First-principles data

[r²SCAN+U] thallium manganese scandium fluoride (TlMnScF6) (space group P312): DOS effective mass md* of the conduction band = 0.44 m₀, effective conduction band density of states (300 K) = 7.2e+18 per cm³, CB1–CB2 separation within the CBM spin channel = 0.45 eV, energy offset to the CBM of the other spin channel = 0.29 eV, hole mass = 7.1 m₀, mh* (DOS) = 5.3 m₀
[r²SCAN+rVV10] Ni2(m-dobdc) (C8H2Ni2O6): DOS effective mass md* of the conduction band = 16 m₀, effective conduction band density of states (300 K) = 1.7e+21 per cm³, CB1–CB2 separation within the CBM spin channel = 0.00 eV, hole mass = 21 m₀, mh* (DOS) = 12 m₀, effective valence band density of states (300 K) = 1.1e+21 per cm³
[r²SCAN+rVV10] C6H5Br3Se (space group C2/c): DOS effective mass md* of the conduction band = 1.1 m₀, effective conduction band density of states (300 K) = 3e+19 per cm³, energy separation to the next conduction band = 0.00 eV, hole mass = 0.59 m₀, mh* (DOS) = 1.9 m₀, effective valence band density of states (300 K) = 6.6e+19 per cm³
[r²SCAN+rVV10] C14H14OSe (space group P-1): DOS effective mass md* of the conduction band = 7.0 m₀, effective conduction band density of states (300 K) = 4.7e+20 per cm³, energy separation to the next conduction band = 0.01 eV, hole mass = 4.8 m₀, mh* (DOS) = 8.5 m₀, effective valence band density of states (300 K) = 6.2e+20 per cm³
[r²SCAN+rVV10] C7H9BrCuN (space group C2/c): DOS effective mass md* of the conduction band = 1.8 m₀, effective conduction band density of states (300 K) = 6e+19 per cm³, energy separation to the next conduction band = 0.25 eV, hole mass = 8.1 m₀, mh* (DOS) = 10 m₀, effective valence band density of states (300 K) = 8.3e+20 per cm³
[r²SCAN+rVV10] TlSe-type thallium indium disulfide: DOS effective mass md* of the conduction band = 0.42 m₀, effective conduction band density of states (300 K) = 6.9e+18 per cm³, energy separation to the next conduction band = 1.72 eV, hole mass = 0.57 m₀, mh* (DOS) = 0.69 m₀, effective valence band density of states (300 K) = 1.4e+19 per cm³
[r²SCAN] Ba3Sn2O7 (space group I4/mmm): DOS effective mass md* of the conduction band = 0.39 m₀, effective conduction band density of states (300 K) = 6.1e+18 per cm³, energy separation to the next conduction band = 1.79 eV, hole mass = 3.5 m₀, mh* (DOS) = 9.9 m₀, effective valence band density of states (300 K) = 7.8e+20 per cm³
[r²SCAN] barium silicide (Ba3Si2) (space group P43212): DOS effective mass md* of the conduction band = 4.6 m₀, effective conduction band density of states (300 K) = 2.5e+20 per cm³, energy separation to the next conduction band = 0.00 eV, hole mass = 2.0 m₀, mh* (DOS) = 4.3 m₀, effective valence band density of states (300 K) = 2.3e+20 per cm³
[r²SCAN+rVV10] potassium silver sulfide (KAgS) (space group Pnma): DOS effective mass md* of the conduction band = 1.2 m₀, effective conduction band density of states (300 K) = 3.2e+19 per cm³, energy separation to the next conduction band = 0.14 eV, hole mass = 1.1 m₀, mh* (DOS) = 5.1 m₀, effective valence band density of states (300 K) = 2.9e+20 per cm³
[r²SCAN+rVV10] KTbMgBr6 (space group P-31c): DOS effective mass md* of the conduction band = 2.3 m₀, effective conduction band density of states (300 K) = 8.9e+19 per cm³, energy separation to the next conduction band = 0.00 eV, hole mass = 4.4 m₀, mh* (DOS) = 10 m₀, effective valence band density of states (300 K) = 7.9e+20 per cm³
[r²SCAN] Li3CeSb2 (space group P-3m1): DOS effective mass md* of the conduction band = 0.90 m₀, effective conduction band density of states (300 K) = 2.1e+19 per cm³, CB1–CB2 separation within the CBM spin channel = 0.00 eV, mh* (DOS) = 25 m₀, effective valence band density of states (300 K) = 3.1e+21 per cm³, energy separation to the next valence band of the same spin = 0.01 eV
[r²SCAN] potassium rhodium cadmium hydride (KRhCdH6) (space group P312): DOS effective mass md* of the conduction band = 1.4 m₀, effective conduction band density of states (300 K) = 4.1e+19 per cm³, energy separation to the next conduction band = 1.67 eV, hole mass = 1.0 m₀, mh* (DOS) = 1.7 m₀, effective valence band density of states (300 K) = 5.6e+19 per cm³
[r²SCAN] Ti2FeNiSb2 (space group R3m): DOS effective mass md* of the conduction band = 7.0 m₀, effective conduction band density of states (300 K) = 4.6e+20 per cm³, energy separation to the next conduction band = 0.10 eV, hole mass = 1.4 m₀, mh* (DOS) = 2.8 m₀, effective valence band density of states (300 K) = 1.2e+20 per cm³
[r²SCAN] Ag4Y3AsS8 (space group R-3m): DOS effective mass md* of the conduction band = 0.61 m₀, effective conduction band density of states (300 K) = 1.2e+19 per cm³, energy separation to the next conduction band = 1.58 eV, hole mass = 0.55 m₀, mh* (DOS) = 2.4 m₀, effective valence band density of states (300 K) = 9.5e+19 per cm³
[r²SCAN] rubidium aluminum oxide (Rb3AlO3) (space group C2/m): DOS effective mass md* of the conduction band = 0.40 m₀, effective conduction band density of states (300 K) = 6.4e+18 per cm³, energy separation to the next conduction band = 1.92 eV, hole mass = 11 m₀, mh* (DOS) = 8.4 m₀, effective valence band density of states (300 K) = 6.1e+20 per cm³
[r²SCAN] magnesium ultraphosphate (space group Cmce): DOS effective mass md* of the conduction band = 0.57 m₀, effective conduction band density of states (300 K) = 1.1e+19 per cm³, energy separation to the next conduction band = 0.77 eV, mh* (DOS) = 20 m₀, effective valence band density of states (300 K) = 2.2e+21 per cm³, splitting of the top two valence bands = 0.00 eV
[r²SCAN+rVV10] β-zirconium nitride chloride: DOS effective mass md* of the conduction band = 2.9 m₀, effective conduction band density of states (300 K) = 1.3e+20 per cm³, energy separation to the next conduction band = 1.09 eV, hole mass = 1.1 m₀, mh* (DOS) = 1.0 m₀, effective valence band density of states (300 K) = 2.7e+19 per cm³
[r²SCAN+rVV10] rubidium lead uranium sulfide (Rb2PbUS4) (space group P2/m): DOS effective mass md* of the conduction band = 4.4 m₀, effective conduction band density of states (300 K) = 2.3e+20 per cm³, CB1–CB2 separation within the CBM spin channel = 0.07 eV, hole mass = 2.6 m₀, mh* (DOS) = 5.4 m₀, effective valence band density of states (300 K) = 3.1e+20 per cm³
[r²SCAN] SrMoO3(HAsO4)·H2O (space group C2/c): DOS effective mass md* of the conduction band = 1.7 m₀, effective conduction band density of states (300 K) = 5.4e+19 per cm³, energy separation to the next conduction band = 0.12 eV, hole mass = 7.4 m₀, mh* (DOS) = 12 m₀, effective valence band density of states (300 K) = 1e+21 per cm³
[r²SCAN+U+rVV10] ordered MnI0.5Br0.5Cl (space group R3m): DOS effective mass md* of the conduction band = 4.4 m₀, effective conduction band density of states (300 K) = 2.3e+20 per cm³, CB1–CB2 separation within the CBM spin channel = 0.70 eV, energy offset to the CBM of the other spin channel = 0.06 eV, hole mass = 1.2 m₀, mh* (DOS) = 2.0 m₀
[r²SCAN+U] Mo2CeSbO9 (space group C2/c): DOS effective mass md* of the conduction band = 3.1 m₀, effective conduction band density of states (300 K) = 1.4e+20 per cm³, CB1–CB2 separation within the CBM spin channel = 0.00 eV, energy offset to the CBM of the other spin channel = 0.05 eV, mh* (DOS) = 17 m₀, effective valence band density of states (300 K) = 1.7e+21 per cm³
[r²SCAN+rVV10] Th2CBr3 (space group C2/m): DOS effective mass md* of the conduction band = 2.2 m₀, effective conduction band density of states (300 K) = 8.2e+19 per cm³, energy separation to the next conduction band = 0.35 eV, hole mass = 1.7 m₀, mh* (DOS) = 6.1 m₀, effective valence band density of states (300 K) = 3.8e+20 per cm³
[r²SCAN] Sr2SiO4 (space group P21/m): DOS effective mass md* of the conduction band = 0.47 m₀, effective conduction band density of states (300 K) = 8.1e+18 per cm³, energy separation to the next conduction band = 1.35 eV, hole mass = 4.5 m₀, mh* (DOS) = 6.7 m₀, effective valence band density of states (300 K) = 4.3e+20 per cm³
[r²SCAN+rVV10] NaTl2YCl6 (space group R-3): DOS effective mass md* of the conduction band = 0.78 m₀, effective conduction band density of states (300 K) = 1.7e+19 per cm³, energy separation to the next conduction band = 0.47 eV, hole mass = 3.3 m₀, mh* (DOS) = 5.1 m₀, effective valence band density of states (300 K) = 2.9e+20 per cm³